{"formula": "TaNbMo2Se8", "case": "sheet, +1.5% in-plane uniaxial strain perpendicular to the shortest lattice vector", "xc": "PBE", "transverse in-plane strain ε_trans [%]": -0.318}
{"formula": "ZrSnSSe3", "case": "sheet, +1.2% uniaxial strain along a shortest lattice vector", "xc": "PBE", "transverse in-plane strain ε_trans [%]": -0.328}